With PW91, we obtain for Tl2InSbS4 in #112 (remark: doubtful: it includes the strain energy of another functional's geometry) a ΔE relative to the I-42m configuration of -0.048 meV per atom.

Calculations on Zn4Se2TeS in #38 with r²SCAN yield a ΔE relative to the I-42m configuration of 22.42 meV per atom.

Calculations on BaSrHf2O6 in P4/nbm with PBE yield a ΔE relative to the I-42m configuration of -0.957 meV per atom.

With r²SCAN, we obtain for Li3SbTe4 in Pmm2 (remark: doubtful: it includes the strain energy of another functional's geometry) a ΔE relative to the I-42m configuration of 112.7 meV per atom.